1. amorphous Hf46Al37Nb17 oxide: r2SCAN+rVV10 (remark: a learned potential made the glass) mass per unit volume 6.661 g/cm^3, modulus of elasticity 143 GPa, average cation coordination number 5.71, mean bond distance 1.998 Å, formation energy per atom (E_form) -3.38 eV per atom
2. amorphous Si oxynitride with 29% N: r2SCAN (remark: a learned potential made the glass) static dielectric constant 4.92
3. melt-quenched amorphous Ta0.64Al0.36O2.14: r2SCAN with HSE06's shift (remark: a learned potential made the glass) calculated Tauc gap 4.86 eV, n(633 nm) 1.973
4. melt-quenched amorphous Si0.65P0.15Sr0.14Al0.06O1.905: r2SCAN with HSE06's shift (remark: a learned potential made the glass) calculated Tauc gap 6.99 eV, n(633 nm) 1.531
5. melt-quenched amorphous B5N18O10Si67 (density 2.483 g/cm³): r2SCAN with HSE06's shift (remark: a learned potential made the glass; this method failed a lab check: refractive index) n(633 nm) 3.483
6. melt-quenched amorphous Sn0.46Zn0.32In0.22O1.57: r2SCAN+rVV10 (remark: a learned potential made the glass) mass per unit volume 6.464 g/cm^3, modulus of elasticity 113 GPa, average cation coordination number 5.39, mean bond distance 2.077 Å, formation energy per atom (E_form) -1.72 eV per atom
7. amorphous Si34Hf29Al22La15 oxynitride with 46% N: r2SCAN with HSE06's shift (remark: a learned potential made the glass) calculated Tauc gap 3.96 eV, n(633 nm) 2.087
8. melt-quenched amorphous Hf0.41Y0.38Al0.21O1.705: r2SCAN (remark: a learned potential made the glass) static dielectric constant 17.5